With r2SCAN+rVV10, we obtain for the band of the symmetric Hf-C stretch of CH bonded to two C and Hf (mixed with the skeletal bend at Hf bonded to five C and three O; one mode per cell) at the reacting site after the step O-Hf(C5H5)(NMe2)(OH)* + H2O → O-Hf(C5H5)(OH)2* + HNMe2 (earlier: HfCp(NMe2)3 binds at O-H and loses NMe2 as HNMe2, then H2O replaces the grafted group's NMe2 with OH, releasing HNMe2) on α-cristobalite SiO2(101) surface with 4.9 single silanol groups per nm² (A_cell = 1.6 nm²) (remark: not checked against measurements; the product may have lower forms; less sure, as it couples to atoms that were held) an absolute IR intensity A per cell (E-field perpendicular to the surface) of 11 km/mol.
Calculations on the band of the symmetric N-H stretch of weakly hydrogen-bonded NH2 bonded to Hf and Si (one mode per cell) at the reacting site before the step N-Hf(NH2)(NMe2)2* + NH3 → N-Hf(NH2)2(NMe2)* + HNMe2 (earlier: Hf(NMe2)4 binds at N-H and loses NMe2 as HNMe2, then NH3 replaces the grafted group's NMe2 with NH2, releasing HNMe2) on (0001)-oriented β-Si3N4 with 6.0 NH2 and 6.0 NH surface species per nm² (A_cell = 1.5 nm²) with rev-vdW-DF2 (remark: not checked against measurements) yield an absolute IR intensity A per cell (E-field perpendicular to the surface) of 0.1 km/mol.